Computed values

gallium nitride GaN, complex formed by the Ga vacancy and the N vacancy, charge -1, spin 1/2, about C1 symmetry, nucleus: Ga with 4 N at 1.95 Å, 3.49 Å from the atom with the most spin by DD-PBE0 on HSE06 geometries (remark: the isotropic part lacks core polarization) -> isotropic ⁶⁹Ga hyperfine coupling a -7.56 MHz, axial ⁶⁹Ga hyperfine coupling b (A∥ = a + 2b) 0.47 MHz
InGaZnO4 in P2/m, Se on O's site, Ga and Zn ordered in rows, charge +3, spin 1/2, on the O site with 1 Ga and 3 In at a mean 2.15 Å, about C1 symmetry, nucleus: Ga with 4 O at 1.81 to 1.93 Å and 1 Se at 2.63 Å, 2.63 Å from the atom with the most spin by DD-PBE0 on HSE06 geometries (remark: this charge is never the stable one; the isotropic part lacks core polarization) -> isotropic ⁶⁹Ga hyperfine coupling a -28.2 MHz, axial ⁶⁹Ga hyperfine coupling b (A∥ = a + 2b) 2.68 MHz
β-Ga2O3 in C2/m, interstitial N, charge +2, spin 1/2, about C1 symmetry, nucleus: Ga with 3 O at 1.79 to 1.82 Å and 1 N at 1.98 Å, 1.98 Å from the atom with the most spin by DD-PBE0 on HSE06 geometries (remark: the isotropic part lacks core polarization) -> isotropic ⁶⁹Ga hyperfine coupling a -40.8 MHz, axial ⁶⁹Ga hyperfine coupling b (A∥ = a + 2b) -2.69 MHz